Br4Cs5H (Fmmm) by r2SCAN meta-GGA → a 7.237 Å, b-axis lattice constant 7.238 Å, c lattice constant 35.81 Å
AlCaOY2 (P4/mmm) by r2SCAN meta-GGA → a 4.749 Å, c lattice constant 4.713 Å, mass per unit volume 4.075 g/cc, mean nearest-neighbor separation 2.561 Å, mean interatomic distance between aluminum and its 12 nearest neighbouring atoms 3.350 Å
Pt5Se6Te4 (P3m1), S substituting for Se (site 4 of 6), 1 in 18 by r2SCAN+D3(BJ) → a 3.867 Å, c lattice constant 25.57 Å, average bond length at the dopant site (3 nearest neighbors) 2.463 Å, volumetric strain based on volume per atom -0.488 %
Al3Cu4Ir3 (P2/m) by r2SCAN meta-GGA → a 5.833 Å, b-axis lattice constant 2.856 Å, c lattice constant 8.589 Å, mass per unit volume 11.08 g/cc, mean nearest-neighbor separation 2.517 Å, β angle of the conventional unit cell 107.2 °